DFT results

According to G₀W₀@HSE06, MgCd2Te3 (Cc) has a minimum direct energy gap E$_{g}$ from HSE06-based G₀W₀ of 2.66 eV and a difference between the lowest direct and fundamental band gaps (E$_{dir}$ − E$_{g}$) from G₀W₀ on top of HSE06 of 0.00 eV. At the AMSET (on r2SCAN's bands) level, AgCd$_{2}$AlS$_{4}$ (I$\bar{4}$2m) shows an electron mobility μ$_{n}$ in the solar cell of 173.4 cm²/Vs and a μ$_{h}$ in the photovoltaic cell of 4.0 cm²/Vs.